According to r²SCAN+rVV10, CaMn8S16 (P-3m1) has a states at the Fermi level per eV per atom of its element (Ca 3d) of 0.096, a states at the Fermi level per eV per atom of its element (Mn 3d) of 0.31 and a states at the Fermi level per eV per atom of its element (S 3p) of 0.22.
According to DFT (r2SCAN), AgIn3 (P4/mmm) has a states at the Fermi level per eV per atom of its element (Ag 4d) of 0.043, a states at the Fermi level per eV per atom of its element (In 5s) of 0.11 and a states at the Fermi level per eV per atom of its element (In 5p) of 0.31.
At the r²SCAN+U+rVV10 level, CsMgMnCl6 (C2, #5) shows a mean Bader charge (Cs) of 0.90 e, a mean Bader charge (Mg) of 1.74 e, a mean Bader charge (Mn) of 1.62 e and a mean Bader charge (Cl) of -0.71 e.
At the DFT (r2SCAN) level, Sr2AgZn4Ga3 (P-4m2, #115) shows a states at the Fermi level per eV per atom of its element (Sr 4d) of 0.67, a states at the Fermi level per eV per atom of its element (Ag 4d) of 0.059, a states at the Fermi level per eV per atom of its element (Zn 3d) of 0.013, a states at the Fermi level per eV per atom of its element (Ga 4s) of 0.036 and a states at the Fermi level per eV per atom of its element (Ga 4p) of 0.60.